Simulation summary

Mn2AgSnSe4 [I-42m], point defect Pb(Sn), 1 in 4 by PBEsol → lattice parameter along the a axis 5.848 angstrom, c 11.94 angstrom, average bond length at the dopant site (4 nearest neighbors) 2.882 angstrom, atomic volume change ΔΩ/Ω0 0.322 %
LaRhP [I4_1md] by HISS → density of electronic states g(E) within roughly 0.4 eV on either side of the Fermi level 0.375 states/eV per atom
Al2TeSe4 [I4/m], neutral point defect Va(Al), 28-atom cell by PBEsol+D3(BJ) (remark: doubtful) → total magnetic moment per cell 1.019 μB, maximum spin magnetic moment on a single atom 0.047 μB
K4BeP2 [R-3m], (11-20) facet, 13.8 Å film by r2SCAN+D3(BJ)-ATM → surface energy 0.44 J m⁻²
IrRhNi2Al4 [P4/mmm], point defect Co(Ni), 1 in 8 by r2SCAN → density of electronic states g(E) within roughly 0.4 eV on either side of the Fermi level 0.394 states/eV per atom
ordered In0.25Ga0.75Sb [Pm], neutral point defect Sb(Ga) (site 1 of 3), 32-atom cell by PBEsol (remark: doubtful) → total magnetic moment per cell 0.199 μB, maximum spin magnetic moment on a single atom 0.027 μB
BaNiRuGe2 [I-4m2] by HSE06 → computed bandgap energy 0.00 eV
CaSi3 [I4/mmm], point defect Al(Si) (site 2 of 2), 1 in 48 by PBEsol → density of electronic states g(E) within roughly 0.4 eV on either side of the Fermi level 0.352 states/eV per atom
ScPdCuSn [F-43m], (110) surface, 4.5 Å film by PET-MAD-S 1.6 (machine-learned potential) → surface energy 1.28 J m⁻²
CrPO5 [P4/n], free-standing 2D crystal, 1 layer by optPBE-vdW → cleavage energy 0.42 J m⁻²
AlB2P3 [P3m1], neutral point defect Al(P) (site 4 of 6), 36-atom cell, from the pure elements by SCAN+rVV10 (remark: doubtful: it includes the strain energy of another functional's geometry) → ΔEf 2.50 eV
Ru4Bi7Pb [Cm] by r2SCAN → mean bond length at the Bi site for 6-fold coordination 3.002 angstrom, mean bond length at the Pb site for 6-fold coordination 3.030 angstrom